{"compound": "out-diffusion of nitrogen at the (100) face of molybdenum", "system": "N coverage 1.3 nm⁻², lowest-energy subsurface site (depth ≤ 2.15 Å) → lowest-energy adsorption site", "method": "r²SCAN+rVV10 on rescaled rev-vdW-DF2 geometries", "remark": "the same calculation in rev-vdW-DF2 missed its lab check; run without spin, though it may be magnetic", "overall barrier (without zero-point energy) [eV]": 2.04}
{"compound": "β-Si3N4(0001) terminated with 6.0 NH2 and 6.0 NH groups per nm²", "system": "reaction N-H* + Sb(NMe2)3 → N-Sb(NMe2)2* + HNMe2 (first ligand exchange), 1.50 nm² supercell", "method": "r²SCAN+rVV10", "remark": "this method missed its lab check on barriers; includes a rearrangement after desorption", "overall barrier (largest rise from any state to a later one, desorption included) [eV]": 0.85}
{"compound": "in-diffusion of N at ferromagnetic Ni(111)", "system": "N areal density 2.1 nm⁻², from the energetically preferred site in the top 2.15 Å to that 2.15–4.3 Å below the surface", "method": "r²SCAN+rVV10 on rescaled rev-vdW-DF2 geometries", "remark": "the same calculation in rev-vdW-DF2 missed its lab check", "overall barrier (without zero-point energy) [eV]": 2.06}
{"compound": "fluorinated rutile SnO2(110), with 9.3 F per nm²", "system": "ligand transfer F* + Hhfac → hfac* + HF, which hands hfac to a top Sn atom (originally bonded to 5 O and 1 F), 1.29 nm² cell", "method": "rev-vdW-DF2//r²SCAN+rVV10", "remark": "r2SCAN+rVV10 missed its lab check on barriers; a lower path may exist; its electronic state is in doubt; sensitive to the slab's thickness", "overall barrier (largest rise from any state to a later one, desorption included) [eV]": 1.04}
{"compound": "F diffusion from a deeper to a shallower site at Si/Ti-terminated Ti5Si3(0001)", "system": "2.1 F atoms/nm², from the lowest-energy site at a depth of 2.15–4.3 Å to the lowest-energy site within 2.15 Å below the surface", "method": "BEEF-vdW on rescaled rev-vdW-DF2 geometries", "remark": "not checked against measurements", "overall barrier (without zero-point energy) [eV]": 1.94}
{"compound": "outward diffusion of F at the Sc-terminated ScSi(010) surface", "system": "axes c < a < b, 1.7 F atoms/nm², from its most stable site 2.15 to 4.3 Å deep to that up to 2.15 Å deep", "method": "RPBE on rescaled rev-vdW-DF2 geometries", "remark": "not checked against measurements", "overall barrier (without zero-point energy) [eV]": 1.67}
{"compound": "bare α-quartz SiO2(0001), closed by siloxane bridges", "system": "etch step (*O)3SiF + HF(g) + H2O(g) → (*O)2SiF2 + *OH + H2O(g) (HF breaking the Si-O back bond, with H2O as the proton's relay; once the site has reacted with 1 HF), 1.44 nm² cell", "method": "HSE06-D3(BJ)//r²SCAN+rVV10 with a ωB97M-V cluster correction", "remark": "r2SCAN+rVV10 missed its lab check on barriers; a better way to the gas may need less", "overall barrier (largest rise from any state to a later one, desorption included) [eV]": 0.98}
{"compound": "LaF3(0001)", "system": "ligand transfer F* + Al(CH3)3 → CH3* + AlF(CH3)2, which hands CH3 to a top La atom (originally bonded to 9 F; already with 1 CH3 in place of as many F), 1.33 nm² cell", "method": "HSE06-D3(BJ)//r²SCAN+rVV10", "remark": "r2SCAN+rVV10 missed its lab check on barriers; a higher saddle may lie on the way; a lower path may exist; the ligand ends on another atom", "overall barrier (largest rise from any state to a later one, desorption included) [eV]": 2.38}